DFT results

formula & system & theory & remark & result \\
\hline
monolayer AlGaSSe$_{2}$ in the α-In$_{2}$Se$_{3}$ structure (bottom to top: Se-Al-S-Ga-Se) & also polar but AbBaC-stacked, relaxed at its own lattice parameter, the polar form meaning the one with its fourfold metal underneath & DFT (PBEsol) & not checked against measurements & total energy minus that of the polar structure 3.68 meV per 5-atom cell \\
an α-In2Se3-type monolayer of In2SeTe2 (Se-In-Te-In-Te from the bottom) & the polar form is the one with its fourfold metal below, in a form with sixfold metals and the middle anion centred (AbCaB), on the polar form's lattice & DFT (PBEsol) & not checked against measurements; rough, as the gap is nearly or fully closed; the gap closes away from the polar form, so it's sensitive to the k-mesh & total energy minus that of the polar structure 27.13 meV per 5-atom cell \\
monolayer AlGaSeTe$_{2}$ in the α-In$_{2}$Se$_{3}$ structure (bottom to top: Te-Al-Se-Ga-Te) & the polar form is the one with its fourfold metal below, in a form with both metals fourfold, on its own relaxed lattice & DFT (r2SCAN) & not checked against measurements; the gap closes away from the polar form, so it's sensitive to the k-mesh; the polar form is unstable & total energy minus that of the polar structure -214.84 meV per 5-atom cell \\
an α-In2Se3-type monolayer of Al2SSe2 (Se-Al-S-Al-Se from the bottom) & in a form with sixfold metals and the middle anion centred (AbCaB), on its own relaxed lattice & r²SCAN+rVV10 & not checked against measurements & total energy minus that of the polar structure 375.90 meV per 5-atom cell \\
monolayer AlInSeTe$_{2}$ in the α-In$_{2}$Se$_{3}$ structure (bottom to top: Te-Al-Se-In-Te) & reversed polarity (4-fold metal at top), cell clamped to the polar one (4-fold metal at bottom) & HSE06 on r²SCAN+rVV10 geometries & not checked against measurements & total energy minus that of the polar structure 219.80 meV per 5-atom cell; voltage of the top-side vacuum with respect to the bottom-side vacuum 1.356 V \\
an α-In2Se3-type monolayer of AlInTe3 (Te-Al-Te-In-Te from the bottom) & the polar form is the one with its fourfold metal below, in a form that is polar, but stacked as AbBaC, on the polar form's lattice & DFT-LDA & not checked against measurements; the gap closes away from the polar form, so it's sensitive to the k-mesh & total energy minus that of the polar structure 3.10 meV per 5-atom cell \\
In$_{2}$S$_{3}$ monolayer in the α-In$_{2}$Se$_{3}$ structural family & in a form with sixfold metals and the middle anion off-centre, on the polar form's lattice & DFT (PBEsol) & not checked against measurements & total energy minus that of the polar structure -27.46 meV per 5-atom cell \\
monolayer AlInSSe$_{2}$ in the α-In$_{2}$Se$_{3}$ structure (bottom to top: Se-Al-S-In-Se) & also polar but AbBaC-stacked, relaxed at its own lattice parameter, the polar form meaning the one with its fourfold metal underneath & r²SCAN+rVV10 & not checked against measurements & total energy minus that of the polar structure 2.16 meV per 5-atom cell \\
α-In$_{2}$Se$_{3}$-type monolayer of AlGaTe$_{3}$ (Te-Al-Te-Ga-Te from the bottom) & reversed form (fourfold metal on top), relaxed cell, vs. polar form with fourfold metal at bottom & DFT (r2SCAN) & not checked against measurements; the gap closes away from the polar form, so it's sensitive to the k-mesh; the polar form is unstable & total energy minus that of the polar structure -363.59 meV per 5-atom cell \\
an α-In2Se3-type monolayer of Ga2S3 & in a form with both metals fourfold, on its own relaxed lattice & DFT-LDA & not checked against measurements & total energy minus that of the polar structure 123.86 meV per 5-atom cell \\
monolayer AlGaS$_{2}$Se in the α-In$_{2}$Se$_{3}$ structure (bottom to top: S-Al-Se-Ga-S) & also polar but AbBaC-stacked, relaxed at its own lattice parameter, the polar form meaning the one with its fourfold metal underneath & r²SCAN+rVV10 & not checked against measurements & total energy minus that of the polar structure -15.74 meV per 5-atom cell \\